First-principles data

| Formula | Symmetry | Case | Method | Remark | Result |
|---|---|---|---|---|---|
| LaCa4 (11-20) | R-3m, #166 | film 3.8 angstroms in thickness | DFT-r2SCAN | - | mean NN distance 3.791 Å; extent of the slab's atomic coordinates along the surface normal 1.985 Å; minimum nearest-neighbour distance 3.591 Å |
| BiCa2AsO6 | Cmc21, #36 | - | MACE-MPA-0+D3(BJ) (machine-learned potential) | - | formation energy per atom -2.37 eV per atom |
| Ga6Ni2Co (10-10) | P-3m1, #164 | film 6.9 angstroms in thickness | DFT-HSE06 | - | WF 4.42 eV |
| PoHgSe2 | C2/m, #12 | nanosheet, layer count 3 | HSE06+D3 | - | CBM depth below vacuum 4.17 eV |
| L12-ordered Pt3Co (111) | - | film 6.6 angstroms in thickness | DFT-HSE06 | - | DOS within ~0.2 eV of EF 0.565 states/eV per atom; spin polarization near EF -24.12 %; largest single-site spin moment (m_max) 2.599 μB |
| SrLaAgSe3 | P21/m | - | HISS+SOC | - | calculated direct band gap 2.308 eV; harmonic average of the effective mass of holes over crystal directions 0.511 m₀ |
| Pt2Co3Fe5 | P4/mmm, #123 | - | DFT-PBEsol | - | C13 192.6 GPa; C33 289.3 GPa; C44 131.5 GPa; largest single-site spin moment (m_max) 3.006 μB; ν_VRH 0.311; polycrystalline longitudinal sound velocity 5.403 km s⁻¹ |
| TaCuRb2Se4 | Fddd, #70 | - | r²SCAN+SOC | doubtful: it includes the strain energy of another functional's geometry | formation energy per atom -1.14 eV per atom |
| Pt7ZnSi2 | I4/mmm | - | MACE-MPA-0 (machine-learned potential) | - | formation energy per atom -0.58 eV per atom |
| NiRhScY | F-43m, #216 | - | r²SCAN+SOC | - | DOS within ~0.4 eV of EF 0.595 states/eV per atom |
| AlMoTaTi | P4mm, #99 | - | DFT-r2SCAN | - | unit cell dimension a 3.274 Å; c lattice constant 6.106 Å |
| Cu2Ti | Cmcm, #63 | - | WC | doubtful: it includes the strain energy of another functional's geometry | formation energy per atom -0.11 eV per atom |
| Mg8AuAl2 | Immm | - | r²SCAN+SOC | - | DOS within ~0.4 eV of EF 0.318 states/eV per atom |
| AlGaSrS4 (101) | P4/nbm, #125 | film 9.2 angstroms in thickness | PBEsol+D3(BJ) | - | ionisation energy 6.04 eV |
| ordered Sc0.1Ga0.1Al0.8N | Cm, #8 | - | RS-DDH | - | calculated bandgap energy 4.83 eV |
| Zn2PdZr3 | P4/mmm, #123 | - | DFT-HSE06 | - | DOS within ~0.2 eV of EF 0.672 states/eV per atom |